Within DFT (PBEsol), CuCoMn3Zr (R3m, No. 160) is found to have a density of 8.460 g/cm³, a mean distance to the nearest neighbour of 2.441 Å, a lattice constant a of 4.599 Å, a lattice constant c of 12.17 Å, a mean distance from Co to its 6 nearest neighbours of 2.424 Å and a mean distance from Mn to its 6 nearest neighbours of 2.341 Å.
TaNb2Hg6In3 (Cmmm) was studied in HISS, where its density of states within about 0.4 eV of the Fermi level equals 0.446 states/eV per atom.
Al3PAs2 (I-4m2) was studied in DFT (PBEsol), where its theoretical smallest direct gap equals 1.709 eV.
AgCaSCl (R3m, No. 160) was studied in rVV10, where its volume equals 24.4 Å³/atom.
IrLaCaSr2 (P4/mmm, No. 123) was studied in r2SCAN-L, where its density of states within about 0.2 eV of the Fermi level equals 0.728 states/eV per atom.
SnMn4Mg (F-43m, No. 216) was studied in DFT (r2SCAN), where its lowest optical phonon at the zone centre (negative if imaginary) equals 121.7 cm⁻¹.
Within PET-OMat-S (machine-learned potential), Sr2Bi3 (Immm) is found to have a formation energy of -0.69 eV/atom.
Within DFT (r2SCAN), CsRb2Bi3Te2SSe3 (Cm) is found to have a density of 5.796 g/cm³, a mean distance to the nearest neighbour of 3.064 Å, a lattice constant a of 7.612 Å, a lattice constant b of 13.23 Å, a lattice constant c of 8.652 Å and a β of the conventional cell of 106.8 °.
Cu3AgPt2 (P4/mmm, No. 123) was studied in EAM (force field) (remark: doubtful: it relaxed to a cell whose proportions differ from the given one's by over 8%; without LO-TO splitting), where its highest zone-center phonon frequency equals 233 cm-1.
Li5AgSb2O8 (P-4) was studied in DFT (PBEsol), where its shear modulus (Hill average) equals 15.23 GPa, its Young's modulus (Hill average) equals 42.15 GPa, its highest zone-centre vibration of the computed cell equals 701.4 cm⁻¹, its Poisson's ratio (Hill average) equals 0.384, its longitudinal speed of sound in a polycrystal equals 4.218 km/s and its transverse speed of sound in a polycrystal equals 1.832 km/s.
In3Ag2 (P-3m1, No. 164) was studied in AM05, where its volume equals 22.3 Å³/atom.
Within hybrid DFT (HSE06), AgYS2 (P2/m, No. 10) is found to have a theoretical smallest direct gap of 3.016 eV.